At the rev-vdW-DF2 level, the H-transfer step from adsorbed CH2CHCHO to the Ru(0001) surface, CH2CHCHO* → CH2CHCO* + H* (remark: not checked against measurements) shows a ΔEr (each adsorbed species calculated separately) of -0.35 eV.